When a 2D slab of Sb$_{3}$InGa$_{2}$Se$_{6}$Te$_{3}$ is calculated with DFT-PBEsol, the mean nearest-neighbour distance is 2.759 Å, the thickness between the outermost atoms is 6.612 Å, the length of lattice vector a is 6.854 Å, the mean interatomic distance between gallium and its 6 nearest neighbouring atoms is 2.687 Å and the mean interatomic distance between indium and its 6 nearest neighbouring atoms is 2.800 Å.
We ran r2SCAN+rVV10 on a 2D slab of ZrSnS$_{4}$ [P2/m] (1 layer thick) and found that its mean nearest-neighbour distance is 2.556 Å, its thickness between the outermost atoms is 2.916 Å, its length of lattice vector a is 3.656 Å and its cell parameter along the b axis is 6.415 Å.
When a thin (110)-oriented layer of Mo (molybdenum) (thickness ~9 Å, Fe replacing the outermost Mo atoms) is calculated with DFT-PBE, the mean nearest-neighbour distance is 2.519 Å, the thickness between the outermost atoms is 6.149 Å and the nearest-neighbour distance from a substitution site to the rest of the slab is 2.519 Å.
When a sheet of Ta3VSe8 [C2/m] (2 layers) is calculated with PBE+D3(BJ), the mean nearest-neighbour distance is 2.521 Å, the thickness between the outermost atoms is 9.706 Å and the average layer-to-layer distance is 6.307 Å.
When the (1 0 0) surface of NbAsP [C2/m] (thickness t = 11.9 Å) is calculated with DFT-r2SCAN, the mean nearest-neighbour distance is 2.446 Å, the height difference between the highest and lowest nuclei in the film is 10.28 Å and the min. internuclear distance is 2.181 Å.
When the (110) surface of zinc-blende CdS [F-43m] (18.7 Å film) is calculated with DFT-PBE, the mean nearest-neighbour distance is 2.531 Å, the height difference between the highest and lowest nuclei in the film is 17.04 Å and the min. internuclear distance is 2.477 Å.
We ran r2SCAN+D3(BJ) on a 2D slab of ε-gallium telluride [P$\bar{6}$m2] (3L) and found that its mean nearest-neighbour distance is 2.546 Å, its thickness between the outermost atoms is 21.92 Å and its average layer-to-layer distance is 8.488 Å.
We ran r2SCAN+D3(BJ) on a 2D slab of ordered InSe$_{0.5}$S$_{0.5}$ [P6$_{3}$mc] (1 layer thick) and found that its mean nearest-neighbour distance is 2.583 Å, its thickness between the outermost atoms is 5.233 Å and its length of lattice vector a is 3.940 Å.
We ran PBE+D3(BJ) on a 2D slab of ordered GaSe$_{0.5}$S$_{0.5}$ [R3m] (1 layer thick) and found that its mean nearest-neighbour distance is 2.410 Å, its thickness between the outermost atoms is 4.726 Å and its length of lattice vector a is 3.679 Å.
When the (1 0 0) surface of ThGeTe [I4/mmm] (thickness t = 6.3 Å) is calculated with DFT-r2SCAN, the mean nearest-neighbour distance is 3.005 Å, the height difference between the highest and lowest nuclei in the film is 4.853 Å and the min. internuclear distance is 2.579 Å.
When a (11-20) film of LuScSbBi (about 9 Å thick, with P for the outermost Bi) is calculated with DFT-PBE, the mean nearest-neighbour distance is 2.739 Å, the thickness between the outermost atoms is 6.934 Å and the nearest-neighbour distance from a substitution site to the rest of the slab is 2.560 Å.
We ran DFT-PBE on the (11-20) surface of α-Zr [P63/mmc] (6.5 Å film) and found that its mean nearest-neighbour distance is 3.052 Å, its height difference between the highest and lowest nuclei in the film is 4.535 Å and its min. internuclear distance is 3.052 Å.
When the (11$\bar{2}$0) surface of ordered HgSe$_{0.5}$Te$_{0.5}$ [P3m1] (thickness t = 4.4 Å) is calculated with DFT (LDA), the mean nearest-neighbour distance is 2.588 Å, the height difference between the highest and lowest nuclei in the film is 2.949 Å and the min. internuclear distance is 2.540 Å.
When the (0001) surface of hexagonal lanthanum oxide [P$\bar{3}$m1] (thickness t = 18.5 Å) is calculated with DFT-PBE, the mean nearest-neighbour distance is 2.439 Å, the height difference between the highest and lowest nuclei in the film is 16.67 Å and the min. internuclear distance is 2.356 Å.
When a (10-10) film of TaN (about 8 Å thick, with Mo for the outermost Ta) is calculated with DFT-PBEsol, the mean nearest-neighbour distance is 2.055 Å, the thickness between the outermost atoms is 5.450 Å and the nearest-neighbour distance from a substitution site to the rest of the slab is 2.031 Å.
We ran DFT-PBEsol on the (0 0 1) surface of IrCoGeSi [P2$_{1}$] (thickness t = 4.7 Å) and found that its mean nearest-neighbour distance is 2.369 Å, its height difference between the highest and lowest nuclei in the film is 3.101 Å and its min. internuclear distance is 2.352 Å.